{"compound": "trigonal GaBNSb", "space_group": "P3m1", "method": "r2SCAN", "electronic DOS in a window of about ±0.2 eV centered on the Fermi energy [states/eV per atom]": 0.118}
{"compound": "trigonal ordered AlTe0.25Se0.25S0.5", "space_group": "P3m1", "system": "+1.5% uniaxial strain along [1-100]", "method": "PBE+D3(BJ)", "strain energy per atom [meV/atom]": 1.364, "uniaxial stress (tension positive) [GPa]": 1.285}
{"compound": "L12 NiPt3", "method": "PBE", "electronic DOS in a window of about ±0.4 eV centered on the Fermi energy [states/eV per atom]": 1.471, "maximum local spin moment [Bohr magnetons]": 0.837}
{"compound": "zinc-blende InAs", "space_group": "F-43m", "system": "-1% biaxial strain in the (001) plane", "method": "PBE", "D_calc [g/cc]": 5.408, "mean nearest-neighbor separation [Å]": 2.665, "shortest center-to-vertex distance in the In coordination polyhedron [Å]": 2.665, "longest In bond length in the first coordination shell [Å]": 2.665, "strain perpendicular to the (001) plane [%]": 1.068, "lab value": "unstrained InAs (F-43m): density 5.66 g/cm³ (given as specific gravity)"}
{"compound": "Ti2VTa2C5", "space_group": "R-3m", "system": "-0.75% biaxial strain in the (0001) plane", "method": "r2SCAN", "remark": "doubtful: the k-mesh, or the interpolation on it, may be too coarse", "electronic DOS in a window of about ±0.2 eV centered on the Fermi energy [states/eV per atom]": 0.311}
{"compound": "L21 TaRu2Al", "method": "MS2", "mean atomic volume [Å³ per atom]": 14}
{"compound": "VFe5O8", "space_group": "C2/m", "method": "PBE+U", "mean atomic volume [Å³ per atom]": 11}
{"compound": "monoclinic Pb2Ge3C5", "space_group": "C2", "method": "PBE", "mean atomic volume [Å³ per atom]": 15}